With HSE06 (relaxed in HSE06), we obtain for amorphous indium gallium zinc oxide (In:Ga:Zn = 3:1:2 in atomic ratio) with interstitial hydrogen (mean value over the sites) (remark: a learned potential made the glass; not checked against measurements; the RPA puts such levels lower in energy; some of its traps are shallow in r2SCAN, and may ionise in a larger cell) a (1+/1-) thermodynamic transition level below the conduction band edge of -0.89 eV.

Calculations on titanium replacing tin in tetragonal rutile stannic oxide (charge 0, atom: O with 1 Ti at 2.00 Å and 2 Sn at 2.08 Å, 2.0 Å from the defect) with r2SCAN ΔSCF (remark: such values missed their lab check) yield an O 1s core-electron binding energy shift (ΔCEBE) relative to the pristine lattice of -0.31 eV, an initial-state component of the oxygen 1s XPS chemical shift, referenced to the defect-free host of -0.11 eV and a screening contribution to the O 1s binding-energy shift with respect to the pristine crystal of -0.20 eV.

With HSE06-D3(BJ)//r2SCAN+rVV10, we obtain for the reaction SiH2Cl2(g) → SiH2Cl* + Cl* (dissociative adsorption) at the two atoms of one dimer (bare Si and bare Si) on Si(001)-2×1 with H background coverage around the reaction site and one P atom just beneath that site (surface cell area 2.36 nm²) (remark: r2SCAN+rVV10 missed its lab check on barriers; a lower path may exist; its electronic state is in doubt) an activation barrier relative to the adsorbed state of 0.20 eV, a ΔE_TS with reactants at infinite separation as reference of -0.27 eV, a ΔE‡_rev (referenced to an intermediate) of 1.41 eV and an overall activation energy, largest rise from any state to a later one of 0.20 eV.

With r2SCAN on r2SCAN+rVV10 geometries, we obtain for a C atom (in C2H6GaO3; bonded to 3 H and Ga) of the adsorbed product of the step O-GaMe2* + O3 → O-GaMe(CH2-OOOH)* (earlier: GaMe3 binds at O-H and loses Me as CH4) on α-cristobalite SiO2(101) with 4.9 single silanols per nm² (coverage 0.61 per nm²) (remark: the product may have lower forms) a net Bader charge of the carbon atom in the ground state of -0.42 e, a Q_Bader of C (final state, incl. core-hole charge) of -1.20 e and an adsorbate's uptake of Bader electrons in response to core ionisation (overstates the charge transfer) of 0.11.

Calculations on Cr on Mo's site in free-standing monolayer 2H-MoTe2 with HSE06 hybrid DFT (remark: such sites, shapes and spins missed their lab check) yield a d_NN(Cr–Te), q = +1 of 2.68 Å, a Bader charge of the Cr atom in charge state +1 of 0.83 e, a d_NN(Cr–Te), q = 0 of 2.69 Å, a Bader charge of the Cr atom in charge state 0 of 0.85 e, a d_NN(Cr–Te), q = -1 of 2.65 Å and a Bader charge of the Cr atom in charge state -1 of 0.86 e.

Calculations on missing O atom near the interface of amorphous SiO2 with amorphous InGaZnO4, atomistic model 2 (1.8 Å into the amorphous SiO2 from interface 1, total charge 0, reaction: Si-Si + H2O → Si-OH + H-Si) with HSE06 hybrid DFT (remark: one path at one site in one model; the bonds that change differ from those named; may include a change elsewhere in the stack; more than one step, with one saddle converged; not checked against measurements) yield an activation energy of the forward reaction of 0.49 eV and a reverse energy barrier of 2.67 eV.

Calculations on iron on a lattice site in c-elemental silicon (charge 0, spin 2, about Cs symmetry, nucleus: Fe with 4 Si at 2.39 to 2.44 Å, part of the defect and with the most spin) with HSE06 hybrid DFT yield a ∫(ρ↑ − ρ↓) dV over the atom's Voronoi cell of 3.622 electrons, a N_s↑ − N_s↓ in the atom's PAW sphere of 0.029 electrons, a net p-electron spin within the atom's projector augmented-wave sphere of 0.093 electrons and a d contribution to the site's PAW-sphere spin magnetisation of 3.237 electrons.

With optB88-vdW//rev-vdW-DF2, we obtain for HCl adsorbed on Si-terminated tetragonal WSi2(112) (remark: the same calculation in rev-vdW-DF2 missed its lab check on binding energies) a ΔG of adsorption at 200 °C and a pressure of 10 Pa, harmonic adsorbate model of 0.66 eV, a ΔG of adsorption at 300 °C and a pressure of 10 Pa, harmonic adsorbate model of 0.86 eV and a ΔG of adsorption at 400 °C and a pressure of 10 Pa, harmonic adsorbate model of 1.05 eV.

With RPBE//r2SCAN+rVV10, we obtain for the etch step (*Si)2(*SiH)GeH + HCl(g) → (*Si)(*SiH)GeHCl + *SiH (HCl breaking the Ge-Si back bond) on Si0.5Ge0.5(100) 2×1 with a single H bonded to each dimer atom (starting geometry around one Ge atom: Ge-H bond of 1.54 Å, Ge-Si bonds of 2.40, 2.41 and 2.44 Å, in a cell of 1.22 nm²) (remark: r2SCAN+rVV10 missed its lab check on barriers; a lower path may exist; one random arrangement of the alloy; other bonds change too) an activation barrier relative to the adsorbed state of 1.79 eV, a saddle-point energy relative to the separated reactants of 1.93 eV, a reverse reaction barrier with an intermediate as the initial state of 0.38 eV and an overall energy barrier (largest energy rise from any state to any later state) of 1.93 eV.

With ωB97M-V//ωB97X-D3(BJ), we obtain for gaseous SOI2 (name: diiodooxosulfur) (remark: not checked against measurements) a first vertical ionization energy of 9.55 eV, an ionization energy (adiabatic, cation rearranged) of 9.32 eV, a vertical electron affinity of 1.67 eV and an adiabatic electron affinity EA_ad of 2.84 eV.

With r2SCAN+rVV10, we obtain for a single Cu adatom on Ta(110) with Ge in a quarter of its top layer (remark: a lower site may have been missed; the clean slab's structure differs between functionals; the added element's arrangement is assumed) an energy change on swapping places with a surface atom of -0.073 eV.

With B2GP-PLYP-D3(BJ)//ωB97X-D3(BJ), we obtain for the gas-phase ion-pair formation e⁻ + TeF6 → TeF5⁺ + F⁻ + e⁻ (remark: not checked against measurements) a 0 K thermochemical limit for the reaction of 11.56 eV.

Calculations on the reaction Al(N(CH3)2)* → Al* + N(CH3)2* on Al-terminated θ-CuAl2(001) with RPBE//rev-vdW-DF2 yield an activation energy from the adsorbed reactant of 0.49 eV.

With r2SCAN+rVV10, we obtain for an In atom (in CH3In; bonded to C, and to 3 Ru of the surface) of reacted InMe3 (split into CH3In (on Ru) and 2 × CH3 (on Ru)) on Ru(0001), with a quarter layer of O in hcp hollows (2×2) (coverage 0.99 per nm²) (remark: other products may be lower) a d(In–C) of 2.13 Å, a minimum adsorbate–substrate bond length d(In–Ru) of 2.71 Å, a maximum bond length r_max(In–Ru_surf) of 2.76 Å and a height above the topmost non-hydrogen atom of the adsorbate-free surface of 1.1 Å.

Calculations on an isolated pair of neutral Al and Zn atoms (lowest electronic state found, classical scattering by the repulsive part of the potential, by centre-of-mass energy) with scalar-relativistic CCSD(T) (remark: not checked against measurements) yield a momentum-transport cross section for collisions at 100 eV of 2.94 Å², a momentum-transport cross section for collisions at 300 eV of 1.75 Å², a momentum-transport cross section for collisions at 1000 eV of 0.863 Å² and a momentum-transport cross section for collisions at 3000 eV of 0.398 Å².

Calculations on the reaction MoCl5 → MoCl4* + Cl* at a full inhibitor layer of (dimethylamino)trimethylsilane (bound by SiMe3(NMe2) → SiC5H14N* + ½ H2; 2.0 per nm²), less one molecule per cell, on bare Co(0001) surface (1.47 nm² surface unit cell) with rev-vdW-DF2//r2SCAN+rVV10 (remark: not checked against measurements) yield a ΔE‡ relative to the separated reactants of -4.46 eV, an activation energy from the adsorbed state of 0.15 eV and a reaction energy to the adsorbed products, relative to the separated reactants of -4.45 eV.

Calculations on w-ZnO:Sr with Sr at 4.17% of cation sites (zero pressure, one Zn46Sr2O48 SQS) with DFT (PBEsol) (remark: not checked against measurements) yield a longitudinal sound velocity v_33^D of 6.18 km/s.

Calculations on wurtzite Al0.67Sc0.33N alloyed with Ca at 4.17% of the metal sites and O at 4.17% of the non-metal sites (zero pressure, one Al30Sc16Ca2N46O2 SQS) with r2SCAN+rVV10 yield an average Bader charge per Al atom of 2.49 e, an average Bader charge per Sc atom of 1.89 e, an average Bader charge per Ca atom of 1.45 e, an average Bader charge per N atom of -2.28 e and an average Bader charge per O atom of -1.48 e.

Calculations on a pair made of a hydrogen interstitial defect and a nitrogen antisite on the oxygen site in orthorhombic disilicon dinitride oxide (Cmc21, orthorhombic) (charge -1, spin 1/2, about Cs symmetry, nucleus: Si with 4 N at 1.70 to 1.82 Å, with the most spin, mean of 2 alike) with HSE06 hybrid DFT (remark: this charge is never the stable one; the isotropic part lacks core polarization) yield a ²⁹Si A-tensor principal component of least magnitude of -67.7 MHz, a median-magnitude eigenvalue of A(²⁹Si) of -68.3 MHz and a silicon-29 hyperfine interaction along the principal axis of strongest coupling of -124 MHz.

With r2SCAN meta-GGA, we obtain for monoclinic HfO2 (P21/c) alloyed with Sn at 12.5% of the metal sites (zero pressure, one Hf28Sn4O64 SQS) (remark: not checked against measurements) a smallest of the three pseudocubic lattice parameters of 5.116 Å, an intermediate pseudocubic lattice constant of 5.161 Å and a longest edge of the pseudocubic cell of 5.316 Å.

With DFT (PBEsol), we obtain for Co_4/RuO2(110) (clean surface) (most stable structure located, not reacted with the substrate) (remark: the same calculation in r2SCAN+rVV10 missed its lab check; rests on an intact structure that is metastable against reacting with the surface; the slab's magnetism may be an artefact) a detachment energy of one atom to an isolated adatom of 1.08 eV and an energy cost of dividing into two surface-bound clusters with 2 and 2 atoms of 1.82 eV.

Calculations on the second intermediate in the aqueous cleavage of the Si-Si bond of Si(OH)3-SiH2OH (a cluster model of silicon) by HF2⁻ (3 further explicit waters, etchant at 1 mol/L, associative path; at this point: with the bond broken and a new group on the center) with B3LYP-D4/C-PCM yield a silicon–silicon separation along the bond to the leaving group of 4.042 Å, a Si–F distance to the incoming group of 1.612 Å and a ∠(new ligand–central atom–leaving group) of 155 deg.

Calculations on the NiSi2(111)/3C-SiC(111) coincidence interface (Si/Si termination) containing interstitial C (one impurity atom per 1.13 nm², near-coincidence match of 9:13 surface cells, in-plane rotation 13.9°, misfit accommodated by straining SiC 2.9% and 2.9%) with r2SCAN meta-GGA (remark: not checked against measurements; an idealized interface, with no sites tried inside the SiC; the conductor would break within itself first; includes a transfer of charge that parted faces wouldn't have) yield a free-surface segregation energy (interstitial, bulk NiSi2 reference, solute on the SiC fracture face, negative = binding) of -2.50 eV.

With DFT (PBEsol), we obtain for polar orthorhombic Hf0.5Zr0.5O2 (space group 29) with cation-site Sc at 6.25% and compensating O vacancies on 1.56% of the O sublattice ((001) epitaxial film, biaxial strain of -1%, alloy modelled by one Hf15Zr15Sc2O63 SQS, spatially uniform switching where the spacer layers turn polar and the polar layers turn into spacers) (remark: not checked against measurements) a switching barrier E_b of 52.5 meV per formula unit, an energy difference between the reversed and initial states at fixed dopant positions of 15.9 meV per formula unit and a c-axis spontaneous polarization, half the polarization change on switching of 53.2 μC/cm2.

With r2SCAN-D4//ωB97X-D3(BJ), we obtain for the gas-phase reaction MoO2Br2 + Si(OH)(NH2)3 → MoO2(OSi(NH2)3)Br + HBr (second reactant: a molecular model of a silanol on nitride; surface modeled: silicon nitride) (remark: not checked against measurements; the new group bends back onto the metal, which a surface may not allow) an enthalpy of reaction at 298 K of -8.6 kJ mol⁻¹.

Calculations on an O atom (neighbours In at 2.06 Å (which has 5 O), In at 2.13 Å (6 O), In at 2.15 Å (5 O); 2.97 Å from the defect) at an O vacancy (charge +2; the missing O was bonded to 1 In and 2 Ga; nearest metals In at 2.1 Å, Ga at 2.6 Å, Ga at 2.7 Å, Zn at 3.2 Å and In at 3.3 Å) in a-In–Ga–Zn–O with cation ratio In:Ga:Zn = 2:1:1 with r2SCAN ΔSCF (remark: not checked against measurements; a learned potential made the glass; without the cell's charged background, about 0.2 eV higher per unit of positive charge) yield an O 1s core-level binding energy shift relative to the O average in the defect-free film of -1.02 eV.

With r2SCAN+rVV10, we obtain for Ir single atom on pristine 1H-phase MoTe2 monolayer, free-standing (activated state for permeation through the membrane) a deformation energy, E_def, of the 2D sheet of 2.37 eV.

With rev-vdW-DF2 with HSE06 band edges, we obtain for palladium replacing hafnium in orthorhombic hafnium dioxide (Pca21, orthorhombic) (Δμ_i = 0 for all elements, relative to the elemental phases) (remark: not checked against measurements) a defect formation energy with E_F halfway between the VBM and CBM of 9.90 eV and a favoured charge state with the Fermi energy at the middle of the band gap of -1 e.

With PBEsol (partly with r2SCAN force constants) + T-matrix and Boltzmann transport, we obtain for erbium replacing zinc in rhombohedral IGZO (R3m, rhombohedral) (ordered structure, charge state +1, phonon-carrier scattering neglected, defect concentration 1×10²⁰ cm⁻³, directionally averaged) (remark: the same calculation in r2SCAN missed its lab check on dopants that give free carriers; the defect's scattering is probably a little low; the real, disordered material conducts heat much less well) a κ_ph at 300 K for a 20 nm phonon-boundary scattering length of 4.72 W/(m K), a κ_ph at 300 K for a 100 nm phonon-boundary scattering length of 7.50 W/(m K) and a κ_ph at 300 K for a 1000 nm phonon-boundary scattering length of 11.9 W/(m K).

Calculations on a freestanding 1.18 nm (001) film of tetragonal niobium monoarsenide (I41md, tetragonal) (non-symmetric slab, 8 layers of atoms with niobium topmost, at 300 K, current parallel to the less resistive <100> axis in the film plane) with PBEsol on rescaled r2SCAN geometries (remark: not checked against measurements) yield a conductance per unit width in the ballistic limit of 6.17 G₀/nm, a G_ballistic/A of 0.409 ×10¹⁵ S/m², a ballistic G/A as a fraction of the bulk value of 7.53, a σ/σ_bulk (same constant τ) of 4.22 and a ratio of majority-spin to total ballistic conductance of 53 %.

With r2SCAN+rVV10 with HSE06 band edges, we obtain for interstitial Pd in 2H-MoS2 (P63/mmc) (in the growth that favours it most, with chemical potentials relative to the elements of -0.01 eV for Pd) (remark: a lower state may be missing; not checked against measurements) a formation energy at the VBM for charge state 0 of 1.20 eV and a defect formation energy with E_F halfway between the VBM and CBM of 1.20 eV.

With r2SCAN+rVV10//rev-vdW-DF2, we obtain for the elementary step SiH3SiH(ad) → SiH3(ad) + SiH(ad) on TiSi(210) terminated by Si atoms (axis order b < c < a) (remark: the same calculation in rev-vdW-DF2 missed its lab check) an activation energy from the adsorbed reactant of 0.46 eV.